Computed values

| Crystal | System | Theory | Remark | Result |
|---|---|---|---|---|
| α-cristobalite SiO2(101) with 4.9 single silanols per nm² | surface O atom (bonded to Si, and to Hf of the adsorbate; 0.3 Å below the adsorbate-free surface's top heavy atom) beside the adsorbed product of the step O-HfCl3* + Me2NNH2 → O-HfCl2(NHNMe2)* + HCl (earlier: HfCl4 binds at O-H and loses Cl as HCl), coverage 0.61 per nm² | r2SCAN ΔSCF on r2SCAN+rVV10 geometries | its lab check passed, but had no case like this; the product may have lower forms | E_B(O 1s) (adsorbate-free surface E_vac = 0, calibrated to one experimental line) 536.87 eV; O 1s BE shift from the substrate signal -1.10 eV; O 1s core-level shift excluding final-state screening, relative to the same line of the substrate -0.46 eV; O 1s core-level shift from the substrate line (final-state part only) -0.64 eV |
| amorphous Al2O3 bearing 7.2 OH groups per square nanometer | surface O atom (bonded to 3 Al, and to Ti of the adsorbate; 1.8 Å below the adsorbate-free surface's top heavy atom) beside intact adsorbed Ti(OiPr)4, surface coverage 0.45 nm⁻² | HSE06 ΔSCF on r2SCAN+rVV10 geometries | its lab check passed, but had no case like this; one small patch, and a learned potential made the glass; the surface is metastable, as it has a lower form; a bond of the surface opens | E_B(O 1s) (adsorbate-free surface E_vac = 0, calibrated to one experimental line) 536.32 eV; O 1s BE shift from the substrate signal 0.33 eV |
| fluorinated monoclinic HfO2(-111), with 18.3 F per nm² | surface O atom (bonded to 3 Hf; 3.1 Å below the adsorbate-free surface's top heavy atom) beside intact adsorbed Si(OEt)4, coverage 0.76 per nm² | PBEsol ΔSCF on r2SCAN+rVV10 geometries | its lab check passed, but had no case like this; the surface is metastable, as it has a lower form; a bond of the surface opens | E_B(O 1s) (adsorbate-free surface E_vac = 0, calibrated to one experimental line) 537.77 eV; O 1s BE shift from the substrate signal -0.06 eV |
| monoclinic ZrO2(001) hydroxylated to 7.5 bridged OH groups/nm² | surface O atom (bonded to 2 Zr, and to Si of the adsorbate; level with the adsorbate-free surface's top heavy atom) beside the adsorbed product of the step O-H* + SiMe3(NMe2) → O-SiMe3* + HNMe2, surface coverage 0.93 nm⁻² | PBEsol ΔSCF on r2SCAN+rVV10 geometries | its lab check passed, but had no case like this; the product may have lower forms | E_B(O 1s) (adsorbate-free surface E_vac = 0, calibrated to one experimental line) 535.58 eV; O 1s BE shift from the substrate signal 0.45 eV |
| (0001)-oriented wurtzite-phase ZnO, surface-hydroxylated to 5.6 bridging OH groups/nm² | surface O atom (bonded to H and Zn, and to Si of the adsorbate; donating an H bond to O; 0.7 Å above the adsorbate-free surface's top heavy atom) beside intact adsorbed SiH4, surface coverage 0.92 nm⁻² | r2SCAN ΔSCF on r2SCAN+rVV10 geometries | its lab check passed, but had no case like this; the slab has an unscreened polarization field; the slab's own field lowers the top's lines by roughly 0.2 eV against the substrate's; at best metastable, as a reacted form is lower; a bond of the surface opens | E_B(O 1s) (adsorbate-free surface E_vac = 0, calibrated to one experimental line) 535.09 eV; O 1s BE shift from the substrate signal 1.81 eV; O 1s core-level shift excluding final-state screening, relative to the same line of the substrate 0.66 eV |
| pristine bixbyite-type In2O3(111) | surface O atom (bonded to H and 3 In; 0.1 Å above the adsorbate-free surface's top heavy atom) beside reacted H2S (split into SH (on In) and H (on O)), surface coverage 0.56 nm⁻² | r2SCAN ΔSCF on r2SCAN+rVV10 geometries | its lab check passed, but had no case like this; other products may be lower | E_B(O 1s) (adsorbate-free surface E_vac = 0, calibrated to one experimental line) 537.03 eV; O 1s BE shift from the substrate signal 2.09 eV; O 1s core-level shift excluding final-state screening, relative to the same line of the substrate 0.95 eV; O 1s core-level shift from the substrate line (final-state part only) 1.14 eV |
| (001)-oriented anatase TiO2 after surface hydroxylation (4.7 × 10¹⁴ terminal OH groups/cm²) | surface O atom (bonded to Ti, and to Ti of the adsorbate; 0.3 Å above the adsorbate-free surface's top heavy atom) beside the adsorbed product of the step O-Ti(OtBu)3* + H2O → O-Ti(OH)(OtBu)2* + tBuOH (earlier: Ti(OtBu)4 binds at O-H and loses OtBu as tBuOH), surface coverage 0.78 nm⁻² | r2SCAN ΔSCF on r2SCAN+rVV10 geometries | its lab check passed, but had no case like this; the real surface's full reconstruction is left out; the product may have lower forms | E_B(O 1s) (adsorbate-free surface E_vac = 0, calibrated to one experimental line) 535.37 eV; O 1s BE shift from the substrate signal -0.28 eV; O 1s core-level shift excluding final-state screening, relative to the same line of the substrate -0.49 eV; O 1s core-level shift from the substrate line (final-state part only) 0.21 eV |
| hydroxylated β-Ga2O3(010), with 5.8 terminal OH and 5.8 bridging OH per nm² | O atom (in CHO2; bonded to C; accepting an H bond from O) of reacted HCOOH (split into CHO2 (on Ga) and H (on O)), coverage 0.73 per nm² | HSE06 ΔSCF on r2SCAN+rVV10 geometries | its lab check passed, but had no case like this; other products may be lower | E_B(O 1s) (adsorbate-free surface E_vac = 0, calibrated to one experimental line) 537.12 eV; O 1s BE shift from the substrate signal 1.37 eV |
| bare, unpassivated (111) Cu2O | surface O atom (bonded to H and 3 Cu; donating an H bond to O, donating an H bond to S; 0.1 Å below the adsorbate-free surface's top heavy atom) beside reacted MeSO3H (split into CH3O3S (on Cu) and H (on O)), surface coverage 0.81 nm⁻² | HSE06 ΔSCF on r2SCAN+rVV10 geometries | its lab check passed, but had no case like this; another termination may be more stable; the surface is metastable, as it has a lower form; includes a rearrangement of the slab; other products may be lower | E_B(O 1s) (adsorbate-free surface E_vac = 0, calibrated to one experimental line) 537.47 eV; O 1s BE shift from the substrate signal 1.80 eV |